Simulation summary

With LAK ΔSCF on r2SCAN geometries, we obtain for a Ga atom (with a share of the trapped electrons; neighbours O at 1.87, 1.90 and 1.92 Å; nearest metal Zn at 2.51 Å; 1.81 Å from the defect) at an O vacancy (charge 0; the missing O was bonded to 1 In, 1 Ga and 1 Zn; nearest metals Zn at 1.6 Å, Ga at 1.8 Å, In at 2.5 Å, Zn at 2.6 Å and In at 3.1 Å) in low-density a-InGaZnO<sub>4</sub> model with ρ = 5.24 g·cm⁻³ (remark: not checked against measurements; a learned potential made the glass) a Ga 2p binding energy relative to the average for gallium in the defect-free film of -0.53 eV.